Calculated properties

Compound; Symmetry; Case; Functional; Remark; Result
trigonal Mn2CdBr6; P-31m, #162; -; r²SCAN+rVV10; doubtful; average electron effective mass 1.63 m_0
rhombohedral In2Ti3(0001) surface; R-3m, #166; slab thickness = 4.9 Å; DFT-PBEsol; -; surface formation energy 1.65 J m⁻²
Ni2Hf2Mg; -; slab model of the (100) surface, ~7 Å thick, indexed on the ordered crystal's axes; DFT-r2SCAN; -; DOS within ~0.2 eV of E_F 0.749 states/eV per atom
tetragonal Al3NiRh2; P4/mmm, #123; neutral vacancy on the Al sublattice (V_Al) (14-fold site), pure-element reservoirs, 24-atom supercell; DFT-PBEsol; -; defect formation enthalpy ΔH_f 2.61 eV
Ti2SiAsTe2; -; neutral vacancy on the Si sublattice (V_Si) in a sheet, 24 atoms/cell; DFT (LDA); -; E_vac − E_F 4.80 eV
trigonal ordered Si0.5Ge0.5; P3m1, #156; S dopant on a Ge site (S_Ge) (site 1 of 3), 1 out of 12; PET-OMAD-S (machine-learned potential); -; substitutional energy 1.04 eV
tetragonal CdAg2SiS4(100) surface; I-42m, #121; slab thickness = 5.5 Å; DFT (LDA); -; E_vac − E_CBM 3.80 eV
cubic RuLa4Mg; F-43m, #216; Pt dopant on a Ru site (Pt_Ru), 1 out of 4; DFT-HSE06; -; calculated energy gap between occupied and unoccupied states 0.000 eV
monoclinic SnCd4S3Te2; Cm, #8; neutral vacancy on the Cd sublattice (V_Cd) (site 2 of 4), pure-element reservoirs, 30-atom supercell; r²SCAN+SOC; doubtful: it includes the strain energy of another functional's geometry; defect formation enthalpy ΔH_f 0.97 eV
tetragonal ordered TiPdAuIn0.5Al0.5; P-4m2, #115; neutral In-on-Pd antisite defect (In_Pd), 32 atoms/cell; DFT-r2SCAN; -; "average outward breathing displacement of the defect's nearest neighbours 0.047 Å; maximum host-atom displacement 0.150 Å"
tetragonal Cu2PtCo(100) surface; I4/mmm, #139; slab thickness = 7.3 Å; DFT-PBEsol; -; surface formation energy 2.12 J m⁻²
Rb2SrSe2O8; R-3m; -; mBEEF; -; average electron effective mass 0.57 m_0
Sn5BiSb4; Fmmm; Si substituting for Sn (next to 1 Bi and 5 Sb), 1 in 15; DFT-r2SCAN; -; "unit-cell parameter a 6.167 Å; unit-cell edge length b 6.154 Å; unit-cell parameter c 30.70 Å; volume change per atom -0.975 %"
tetragonal Al3CoRu2(101) surface; P4/mmm, #123; slab thickness = 5.6 Å; DFT-PBEsol; -; surface formation energy 2.87 J m⁻²
Ta4NbW; P4/mmm; -; DFT-PBEsol; -; volume per atom 17.2 Å³ per atom
triclinic ScSeS(100) surface; P-1, #2; slab thickness = 11.2 Å; DFT-HSE06; -; E_vac − E_CBM 3.47 eV